According to r²SCAN, a neutral tungsten vacancy (site 2 of 2) in W₂NbTiN₄ (Pmm2) (32-atom cell, from the pure elements) has a defect formation energy of -1.4 eV. At the HSE06 level, lead replacing gallium (site 2 of 2) in Ga₂MnO₄ (I-4) (1 in 10) shows a calculated maximum gap around the Fermi energy of 1.560 eV, a calculated occupied-unoccupied gap of 1.018 eV, a net spin magnetic moment per cell of 24 μ_B and a largest on-site spin moment of 4.263 μ_B.